Computed values

Within optB88-vdW//rev-vdW-DF2, CH3C(CH3)NCH on Ni/Si-terminated NiSi(111) (remark: the same calculation in rev-vdW-DF2 missed its lab check) is found to have a formation energy (gas-phase references: CH4, NH3, H2) of 2.85 eV. Within DD-PBE0, interstitial Cl in amorphous In-Ga-Zn oxide (In:Ga:Zn = 2:1:2) (at a site where it rests at charge -1 as a chloride ion, with Cl bonded to Zn at 2.45 Å, In at 2.58 Å, Zn at 2.63 Å, In at 2.76 Å, Fermi level at the conduction band minimum, against ½Cl2) (remark: a learned potential made the glass; not checked against measurements; one site in one model) is found to have an E_f (q = -1) of -0.80 eV.